Calculations on tetragonal Ca5GaPt2 (I4/mcm) with r²SCAN yield a bare Drude plasma energy of 2.11 eV, a smallest principal value of unscreened ħω_p of 2.00 eV, a lowest plasmon energy of 10.16 eV, a plasmonic quality factor −ε1/ε2 at 633 nm of 0.39, a solar absorptance αs (opaque) of 42 % and a visible light transmittance of a 10 nm film of 34 %.
With r²SCAN, we obtain for ZrIrPdGa (F-43m) an imaginary part of the dielectric constant due to interband transitions at 3 eV of 15 and an imaginary part of the dielectric constant due to interband transitions at 5 eV of 16.
Calculations on trigonal O13P3RhSi2 (P321) with r²SCAN yield an average electron effective mass of 37.00 m_e.
Calculations on cubic CaMg2 (Fd-3m) with r²SCAN yield a R(450 nm) of 55 %, a R(550 nm) of 82 %, a R(633 nm) of 87 % and a R(650 nm) of 87 %.